When the recoil ejection of MgF from the surface of clean MgO(100) after replacing O with 2 F at 11.4 nm⁻² (outward-normal kick to the whole MgF group incl. shared ligands, 4 Mg-F and 1 F-Mg bonds to the surface, Mg 0.45 Å below the highest atom, 1.41 nm² cell, 0 K) is calculated with r²SCAN, the mean Bader charge on the bonded Mg neighbors before the kick is 1.70 e.